Simulation summary

magnesium mercury zinc sulfide (MgHg₄Zn₃S₈) [P4̄], (100) surface by r2SCAN+rVV10 -> E_surf 0.6 J/m²
indium aluminum oxide (InAlO) [P2₁/c] by r2SCAN -> cell volume per atom 17 A^3/atom
yttrium aluminum oxide (YAl₃O₆) [C2/c] by HSE06 -> calculated smallest direct gap 6.54 eV, calculated fundamental gap including spin–orbit effects 6.25 eV
KMoO2 [P-1] by r2SCAN -> density 5.32 g/cm^3, formation energy with respect to competing phases 247 meV atom⁻¹, atomisation energy per atom 4.79 eV per atom
Sc-Fe-Al compound ScFe₃Al₂ [C2/m] by r2SCAN -> shear modulus 33 GPa, Young's modulus E 90 GPa
tungsten rhodium arsenide (WRh₃As₅) [Pnma] by r2SCAN+rVV10 -> cell volume per atom 16 A^3/atom
Cu2Ge2O5 [Cc] by r2SCAN -> calculated electronic band gap 0.9 eV
V-Zn-Sn compound V₆ZnSn [I4₁/amd] by r2SCAN -> heat of formation -0.1 eV per atom